First-principles data

formula	symmetry	method	remark	net moment [μB/atom]
Li8Co8C32O31Se	R3m	r²SCAN	-	0.0
monoclinic YNiZn₁₁	C2/m, No. 12	r²SCAN	-	0.0
Ti2Ta3W2N8	P-6m2	r²SCAN	-	0.0
TbMg2Ni	Cmcm	r²SCAN	4f moments left out	0.0
Pr3CBr5	C2/m	r²SCANh	4f moments left out	0.0
PbMgV2O8	C2/m	r²SCAN+U	-	0.0
LiBa4Ta3N8	P21/c	r²SCAN	-	0.0
orthorhombic WPtSi₄	Cmce, No. 64	r²SCAN	-	0.0